Within r²SCAN+D3(BJ), SnGe3C2 [P3m1] ((0001) in-plane biaxial strain of +1.6%, no out-of-plane cell relaxation) is found to have a density of states within about 0.2 eV of the Fermi level of 0.110 states/eV per atom. Pt2S2SeTe [Pm] (+2.25% shear deformation between [010] and [100]) was studied in optB88-vdW, where its density of states within about 0.2 eV of the Fermi level equals 0.193 states/eV per atom, its energy relative to the unstrained cell equals 0.929 meV/atom and its shear stress equals 0.604 GPa. Co4Al3Ge [P4/mmm] was studied in DFT (r2SCAN), where its density of states within about 0.2 eV of the Fermi level equals 0.338 states/eV per atom, its spin polarisation near the Fermi level equals 55.66 % and its largest spin moment on one atom equals 0.792 μB. Within hybrid DFT (HSE06), TaNb3Ni2 [Amm2] is found to have a density of states within about 0.2 eV of the Fermi level of 0.632 states/eV per atom. AuCd-type NbPt (+1.6% strain applied along the [001] axis) was studied in LDA (VWN), where its density of states within about 0.2 eV of the Fermi level equals 0.875 states/eV per atom and its mean Fermi velocity equals 3.951 10⁵ m/s. Nb5Cu [Cmmm] was studied in DFT (r2SCAN), where its density of states within about 0.2 eV of the Fermi level equals 1.032 states/eV per atom. RuAgGaAl [F-43m] was studied in hybrid DFT (HSE06), where its density of states within about 0.2 eV of the Fermi level equals 0.381 states/eV per atom and its mean Fermi velocity equals 7.806 10⁵ m/s. Within WC, HfAgIn [P6_3/mmc] is found to have a density of states within about 0.2 eV of the Fermi level of 0.717 states/eV per atom. AgSeF6 [Fm-3m] (with the lattice vectors of AgTeF6) was studied in MS1, where its density of states within about 0.2 eV of the Fermi level equals 0.195 states/eV per atom. Within r²SCAN+D4, hexagonal Sb2Te [P-3m1] (+0.75% biaxial strain in the (10-10) plane) is found to have a density of states within about 0.2 eV of the Fermi level of 0.068 states/eV per atom. Within DFT (r2SCAN), HfSi [Cmcm] is found to have a density of states within about 0.2 eV of the Fermi level of 0.243 states/eV per atom, a mean Fermi velocity of 5.563 10⁵ m/s, a Drude plasma energy (mean over directions) of 3.870 eV and a resistivity times mean free path, ρλ (mean over directions) of 23.03 10⁻¹⁶ Ω m². Within MS1, Ir3PtCu4 [P4/mmm] (with the lattice vectors of Ir3PtAl4) is found to have a density of states within about 0.2 eV of the Fermi level of 1.607 states/eV per atom. Within DFT (r2SCAN), V4CP2N [P-3m1] is found to have a density of states within about 0.2 eV of the Fermi level of 0.571 states/eV per atom. Within OFR2, Mn3Pt2 [P4/mmm] (with the lattice vectors of Mn3Ni2) is found to have a density of states within about 0.2 eV of the Fermi level of 0.819 states/eV per atom, a spin polarisation near the Fermi level of 25.44 % and a largest spin moment on one atom of 3.533 μB. TiVAs [P4/nmm] was studied in hybrid DFT (HSE06), where its density of states within about 0.2 eV of the Fermi level equals 0.290 states/eV per atom. Within hybrid DFT (HSE06), HfTi3P4 [Pm-3m] is found to have a density of states within about 0.2 eV of the Fermi level of 0.530 states/eV per atom.